DFT results

Si(100) (bare, buckled dimers, p(2×2)) vs. Al<sub>2</sub>O<sub>3</sub> (amorphous, 7.2 OH nm⁻²), initial uptake of GeCl4 with no inhibitor, precursor at 10 Pa; transition-state theory on optB88-vdW//r²SCAN+rVV10 (no better than guessing on published processes) (remark: r2SCAN+rVV10 missed its lab check on sticking probabilities; first steps on ideal surfaces, not a film's selectivity; one patch of a glass that a learned potential made; the slab has a lower form; this approach missed its lab check on selectivity; uptake on bare Si may be too low); log10 uptake rate ratio (bare Si to Al<sub>2</sub>O<sub>3</sub>) at 400 °C: -0.4; log10 uptake rate ratio (bare Si to Al<sub>2</sub>O<sub>3</sub>) at 500 °C: -0.4; log10 uptake rate ratio (bare Si to Al<sub>2</sub>O<sub>3</sub>) at 600 °C: -0.2